First-principles data

Task: estimate the RPA@r2SCAN result for orthorhombic Nb6WFe in Amm2 (remark: doubtful: it includes the strain energy of another functional's geometry).
Answer: formation energy from the elements 0.02 eV/atom

Q: What does hybrid DFT (HSE06) give for tetragonal FeCo2Al3 in I4/mmm?
A: The formation energy from the elements is -0.28 eV/atom.

Task: estimate the DFT (r2SCAN) result for CaV2O4 in Pnma.
Answer: formation energy from the elements -2.90 eV/atom

Q: What does RPA@r2SCAN give for rhombohedral MgLa2HfO6 in R-3?
A: The formation energy from the elements is -3.60 eV/atom.

Q: What does MACE-MPA-0 (machine-learned potential) give for ZrNi2Cd5 in I4/mmm?
A: The formation energy from the elements is 0.02 eV/atom.

Task: estimate the rSCAN result for tetragonal Sc2Rh4TlAl in P4/mmm (remark: doubtful: it includes the strain energy of another functional's geometry).
Answer: formation energy from the elements -0.89 eV/atom

Task: estimate the SCAN result for hexagonal MgAuBi in P6_3/mmc.
Answer: formation energy from the elements -0.12 eV/atom

Task: estimate the SevenNet-0 (machine-learned potential) result for monoclinic InTaP2O8 in C2/m.
Answer: formation energy from the elements -2.30 eV/atom

Task: estimate the DFT (r2SCAN) result for trigonal ordered Sn0.5625Si0.4375 in P3m1.
Answer: formation energy from the elements 0.20 eV/atom

Q: What does r2SCAN+D3(BJ) give for trigonal VW3S7Te in P3m1?
A: The formation energy from the elements is -0.88 eV/atom.

Task: estimate the SevenNet-l3i5 (machine-learned potential) result for tetragonal Cs2KWBrCl5 in I4mm.
Answer: formation energy from the elements -1.50 eV/atom

Task: estimate the DFT (PBEsol) result for rhombohedral Mg3Pt2Sn2 in R-3m.
Answer: formation energy from the elements -0.57 eV/atom